{"compound": "ScZrRu2", "space_group": "Fm-3m", "system": "(211)-oriented surface", "method": "r²SCAN", "work function φ [eV]": 3.56}